Computed values

crystal, symmetry, system, theory, result, measured
monoclinic bismuth titanate, -, -, r2SCAN meta-GGA, D_calc 7.94 g/cm3; energy relative to competing phases -17 meV/atom; E_coh 5.30 eV atom⁻¹, "Bi4Ti3O12 (phase not stated): density 7.85 g/cm³ (298 K, orthorhombic crystals)"
CoRhIrS4, #74, -, r2SCAN+rVV10, formation energy from the elements -0.56 eV atom⁻¹, -
TlTe3, #229, -, G0W0 from r2SCAN, G0W0 electron lifetime at 2 eV 4.6 fs; mean free path for inelastic scattering of 2 eV electrons at the G0W0 level 5.3 nm; mean free path for inelastic scattering of 5 eV electrons at the G0W0 level 2.4 nm; quasihole lifetime at 2 eV from one-shot GW 5.5 fs; hot-hole inelastic mean free path λh at 2 eV from one-shot GW 4.8 nm, -
Ba2NiTiO5, P4/mmm, -, r2SCAN+rVV10, magnetization M 0.00 μB per atom, -
CaAl2GeO6, #14, -, HSE06 hybrid DFT, "calculated smallest direct band-gap energy Eg,dir 5.61 eV", -
Be3Si2O7, R32, temperature: 300, Boltzmann equation in r2SCAN, "lattice thermal conductivity (κxx + κyy + κzz)/3 at 300 K in r2SCAN 15.2 W/mK; lowest directional κL at 300 K (r2SCAN, phonon BTE) 11.67 W/mK; lattice thermal conductivity anisotropy ratio κ_max/κ_min at 300 K (BTE, r2SCAN) 1.92; average phonon linewidth-to-frequency ratio at 300 K from the Boltzmann transport equation with r2SCAN 1.70 %; ratio of coherence conductivity κc to total lattice thermal conductivity κL at 300 K (BTE with the r2SCAN functional) 4.00 %", -
NaCa2Y2AsS4, #12, (31-2) facet, r2SCAN+rVV10, surface energy σ 0.65 J/m^2, -
YGaN2, Pbca, -, r2SCAN meta-GGA, "calculated smallest direct band-gap energy Eg,dir 2.20 eV", -
Sc3TaC2N2, R-3m, -, r2SCAN meta-GGA, magnetization M 0.00 μB per atom, -
ordered LiTa0.5Nb0.5O2, #51, -, DD-RSH-CAM with spin-orbit coupling, offset of the lowest direct gap above the band gap calculated with DD-RSH-CAM 0.04 eV, -
BeAu2SiTe4, #82, -, r2SCAN meta-GGA, cell volume per atom 27.5 Å^3/atom, -
zinc-blende ZnS, #216, "temperature: 300, grain: 20", r2SCAN meta-GGA, lattice thermal conductivity along [001] at 300 K obtained by solving the BTE with r2SCAN force constants 36.13 W/mK, "thermal conductivity 26 W/(m K) (zincblende, 300 K)"
LaLuV2O6, #31, -, r2SCAN+U, shear modulus μ 85 GPa; E 222 GPa, -
ThSbI, #59, -, optB86b-vdW, cell volume per atom 40.4 Å^3/atom, -
HfBeB, #187, -, G0W0 from r2SCAN, G0W0 electron lifetime at 2 eV 8.9 fs; mean free path for inelastic scattering of 2 eV electrons at the G0W0 level 6.0 nm; mean free path for inelastic scattering of 5 eV electrons at the G0W0 level 2.4 nm; quasihole lifetime at 2 eV from one-shot GW 3.9 fs; hot-hole inelastic mean free path λh at 2 eV from one-shot GW 2.1 nm, -
MoTcB4, #59, -, r2SCAN meta-GGA, formation energy from the elements -0.40 eV atom⁻¹, -